Calculated properties

r²SCAN with semicore states predicts that an O atom (bonded to 1 In, 1 Ga and 1 Zn at 1.86 to 2.05 Å) in amorphous InGaZnO4 of low density (4.75 g/cm³) (defect-free, quenched sample 5) (remark: such values missed their lab check; a learned potential made the glass) has a ¹⁷O NMR quadrupolar coupling parameter C_Q of 5.48 MHz.
PBEsol ΔSCF on r²SCAN+rVV10 geometries gives a surface Hf atom (bonded to 6 O, and to N of the adsorbate; 3.2 Å below the adsorbate-free surface's top heavy atom) beside intact adsorbed trimethyl(pyrrolidino)silane on amorphous HfO2 surface with OH at an areal density of 6.7 nm⁻² (adsorbate coverage of 0.84 per nm²) (remark: its lab check passed, but had no case like this; one small patch, and a learned potential made the glass; less sure for a transition metal in a compound) a XPS chemical shift of Hf 4f7/2 from the substrate component of 0.26 eV.
HSE06 (partly with r²SCAN force constants) + T-matrix and Boltzmann transport predicts that Hf substituting for Al in α-aluminum(III) oxide (neutral defect, S = 1/2, concentration 1 × 10²⁰ cm⁻³, directionally averaged) (remark: the same calculation in r2SCAN missed its lab check; leaves out scattering by the defect's spin or reorientation; may not be converged in the phonon mesh; the force constants are rough) has a κ_lat at room temperature with boundary scattering (L = 20 nm) of 10.6 W/mK, a κ_lat at room temperature with boundary scattering (L = 100 nm) of 15.5 W/mK and a κ_lat at room temperature with boundary scattering (L = 1000 nm) of 20.6 W/mK.
HSE06+rVV10 on r²SCAN+rVV10 geometries predicts that one Zn atom on defect-free freestanding single-layer 1T-HfS2 (remark: the same calculation in r2SCAN+rVV10 missed its lab check; may not be converged) has an ETS − E_free atom for penetration through the sheet of 3.50 eV.
PBEsol on rescaled r²SCAN geometries predicts that a freestanding 0.48-nm-diameter nanowire oriented along the [111] direction of Cu (copper) (space group Fm-3m) (10 atoms/cell, 300 K, I ∥ wire axis) (remark: not checked against measurements; partly reconstructed from the ideal cut) has a ballistic conductance at E − EF = -0.2 eV of 2.94 G₀, a ballistic conductance at E − EF = -0.1 eV of 2.99 G₀, a ballistic conductance at E − EF = +0.1 eV of 3.00 G₀ and a ballistic conductance at E − EF = +0.2 eV of 2.97 G₀.
r²SCAN+rVV10 on rev-vdW-DF2 geometries gives an ordered monolayer of the carboxylic acid C7H6O2 (R-COOH → RCOO* + ½ H2, R = phenyl) on bare (100)-oriented TiN surface (remark: this kind of calculation missed its lab check) a coverage Γ of lowest E per molecule (tested at 3.2, 3.74 and 4.48) of 4.48 molecules/nm².
DFT-r2SCAN predicts that Si (Fd-3m) doped with 0.463 at.% substitutional As (2.3×10²⁰ cm⁻³) (periodic neutral impurities, r2SCAN lattice of the undoped host, spin-orbit coupling neglected) (remark: not checked against measurements) has an Ω_cell × rms electron–dopant matrix element Mkk′ for k and k′ 0.39 Å⁻¹ apart at 0.00 eV from the band edge of 43 eV Å³.
rev-vdW-DF2 gives Ni(Me-amd) adsorbed on Al/Ni-terminated NiAl(110) precovered with 5.3 Al(CH3) per nm² (0.94 nm² cell, Me-amd: N,N'-dimethylacetamidinate) (remark: an adsorbed state may be short-lived) an intra-adsorbate C–C bond length of 1.50 Å.